Within r²SCAN+U+rVV10, quadruple perovskite Cs₄Bi₂MnCl₁₂ is found to have an energy offset ΔE to the next same-spin valence band of 0.15 eV. Within r2SCAN, double perovskite Ba₂YOsO₆ is found to have an energy offset ΔE to the next same-spin valence band of 0.34 eV. Within r2SCAN, Fr₂KAmF₆ in Fm3̄m, No. 225 is found to have an energy offset ΔE to the next same-spin valence band of 0.00 eV. Within r2SCAN, Am5As2O10Cl in C2/m is found to have an energy offset ΔE to the next same-spin valence band of 0.02 eV. Within r2SCAN, Li2CuF6 in Pnnm is found to have an energy offset ΔE to the next same-spin valence band of 0.00 eV. Within r2SCAN, KCuFeSe₂ in I4̄m2, No. 119 is found to have an energy offset ΔE to the next same-spin valence band of 0.77 eV. Within r2SCAN, AgCd₂(BO₃)₂ in P1̄, No. 2 is found to have an energy offset ΔE to the next same-spin valence band of 0.59 eV. WICl₃ in C2/m, No. 12 was studied in r²SCAN+U+rVV10, where its energy offset ΔE to the next same-spin valence band equals 0.02 eV.